Formula, Symmetry, Functional, Result
BaSr4Al9, R-3m, r2SCAN, 5p orbital population per Ba atom (occupied states) 6.0; Ba 5p-band center vs. EF (occupied states) -14.36 eV; 3p orbital population per Al atom (occupied states) 2.6; Al 3p-band center vs. EF (occupied states) -2.36 eV
CrV(PO4)2F2, P-1, r2SCAN+U, 3d orbital population per Cr atom (occupied states) 3.9; DOS-weighted average of E − E_VBM over occupied Cr 3d states -2.54 eV; 3d orbital population per V atom (occupied states) 2.8; DOS-weighted average of E − E_VBM over occupied V 3d states -5.34 eV; 3p orbital population per P atom (occupied states) 1.0; DOS-weighted average of E − E_VBM over occupied P 3p states -5.94 eV
RbLaW2O8 (rubidium lanthanum tungstate), C2/m, r2SCAN, 5d orbital population per W atom (occupied states) 3.1; DOS-weighted average of E − E_VBM over occupied W 5d states -3.77 eV; 2p orbital population per O atom (occupied states) 4.8; DOS-weighted average of E − E_VBM over occupied O 2p states -2.02 eV
Rb(NH3)2Cl, Ibam, r2SCAN+rVV10, 3p orbital population per Cl atom (occupied states) 5.7; DOS-weighted average of E − E_VBM over occupied Cl 3p states -0.88 eV
Y2Pd4Ga5, Fmmm, r2SCAN, 4d orbital population per Y atom (occupied states) 1.9; Y 4d-band center vs. EF (occupied states) -2.39 eV; 4d orbital population per Pd atom (occupied states) 9.2; Pd 4d-band center vs. EF (occupied states) -3.58 eV; 4s orbital population per Ga atom (occupied states) 1.0; Ga 4s-band center vs. EF (occupied states) -7.08 eV
Pt3Cu2Au, P-3m1, r2SCAN, 5d orbital population per Pt atom (occupied states) 9.1; Pt 5d-band center vs. EF (occupied states) -3.21 eV; 3d orbital population per Cu atom (occupied states) 9.8; Cu 3d-band center vs. EF (occupied states) -2.25 eV; 5d orbital population per Au atom (occupied states) 9.7; Au 5d-band center vs. EF (occupied states) -4.35 eV
SrNi2(PO4)2·2H2O, C2/m, r2SCAN+U, 3d orbital population per Ni atom (occupied states) 8.2; DOS-weighted average of E − E_VBM over occupied Ni 3d states -2.50 eV; 1s orbital population per H atom (occupied states) 0.4; DOS-weighted average of E − E_VBM over occupied H 1s states -8.24 eV; 3p orbital population per P atom (occupied states) 1.0; DOS-weighted average of E − E_VBM over occupied P 3p states -5.21 eV
EuCo2(AsO4)2, R-3, r2SCAN+U, 5d orbital population per Eu atom (occupied states) 0.6; Eu 5d-band center vs. EF (occupied states) -6.15 eV; 4f orbital population per Eu atom (occupied states) 6.9; Eu 4f-band center vs. EF (occupied states) -0.10 eV; 3d orbital population per Co atom (occupied states) 7.1; Co 3d-band center vs. EF (occupied states) -5.52 eV